Computed values

| crystal | symmetry | system | method | remark | result |
|---|---|---|---|---|---|
| Hf3Se8Zr | Pmm2 | - | DFT-PBE | doubtful: the gap is so narrow that the bands may be inverted | hole effective mass m_h* harmonically averaged over directions 0.262 m₀ |
| As3LaO9 | C2221 | constrained to the LaP3O9 lattice | DFT-r2SCAN | doubtful | hole effective mass m_h* harmonically averaged over directions 2.920 m₀ |
| Al2LuO6Sc | Fm-3m | - | DFT-PBEsol | - | hole effective mass m_h* harmonically averaged over directions 0.664 m₀; polycrystalline shear modulus in the Voigt-Reuss-Hill approximation 144.7 GPa; Young's modulus (Voigt–Reuss–Hill average) 356.1 GPa; C11 424.5 GPa; C12 118.4 GPa |
| HfO8Zr3 | P-4m2 | uniaxial [110] strain of +0.8% | DFT-PBEsol | doubtful | hole effective mass m_h* harmonically averaged over directions 1.470 m₀ |
| GeO8SiSn2 | Pmmm | - | mBJ | - | hole effective mass m_h* harmonically averaged over directions 2.149 m₀ |
| TeSi3O8 | C2 | - | DFT-PBEsol | doubtful | hole effective mass m_h* harmonically averaged over directions 5.629 m₀ |
| Te2TlY | I4/mcm | - | DFT-r2SCAN | doubtful | hole effective mass m_h* harmonically averaged over directions 0.445 m₀ |
| AuO2Rb3 | R-3c | - | DFT-PBE | doubtful | hole effective mass m_h* harmonically averaged over directions 4.707 m₀ |
| Sc2In3BN6 | Cm | - | DFT-PBE | - | hole effective mass m_h* harmonically averaged over directions 0.697 m₀ |
| HfLaNO2 | Pmma | at p = 9 GPa | DFT-PBEsol | - | hole effective mass m_h* harmonically averaged over directions 0.565 m₀ |
| MgSn2ZnO4 | P4mm | - | DFT (LDA) | - | hole effective mass m_h* harmonically averaged over directions 1.260 m₀ |
| O13Pb4Sb2Zr2 | Imm2 | - | rSCAN | - | hole effective mass m_h* harmonically averaged over directions 0.964 m₀ |